compound; symmetry; theory; result
La2Ag5Al3; P-4m2; r2SCAN; "average atomic basin volume of lanthanum from Bader analysis 24.0 Å^3; average atomic basin volume of silver from Bader analysis 23.8 Å^3; average atomic basin volume of aluminum from Bader analysis 17.0 Å^3"
Ni₅PtSn₂; I4/mmm; r2SCAN; "colour parameter L* 84; a* -1; b* 11; CIELAB chroma 11"
Ge3(PO4)F3; R3; r2SCAN; splitting of the top two valence bands 0.00 eV
CoLaSb; Cmcm; r2SCAN; volume per atom 24.6 A^3/atom
BaGe(BO3)2; R-3; r2SCAN; splitting of the top two valence bands 0.08 eV
C₁₀H₁₀LiNO₃; C2; r2SCAN+rVV10; "E_hull 158 meV/atom; cohesion energy 5.01 eV atom⁻¹; ρ 1.46 g/cc"
CaMo₂O₁₀P₂; C2/c; r2SCAN+U; volume per atom 12.0 A^3/atom
SrPdPuSe3; Cmcm; r2SCAN; "volume magnetization μ_0M 0.31 T; spin polarization at E_F 75 %"
GeK₂OS₂; C2/m; r2SCAN+rVV10 shifted to the HSE06 gap; "refractive index extrapolated to infinite wavelength 1.83; electronic dielectric constant 3.36; RI at 589 nm 1.88; double refraction at long wavelengths 0.223; Δn(589 nm) 0.254; V-number 26"
Ac₂O₆Se; Fm3̄m; r2SCAN shifted to the HSE06 gap; "direct absorption onset at α = 10 μm⁻¹ 6.46 eV; α at 589 nm (direct transitions only) 0.00 per μm; η_max of an ideal 0.5 μm thick solar cell (direct transitions only) 0.0 %"
Ag12Zn3Sn; P4/mmm; r2SCAN; "C11 117 GPa; C12 91.7 GPa; C13 91.5 GPa; C33 113 GPa; C44 44.7 GPa; C66 38.3 GPa"
FeMgO₈Se₂; I4̄m2; r2SCAN+U; maximum integrated spin magnetization within an atomic sphere 3.56 μB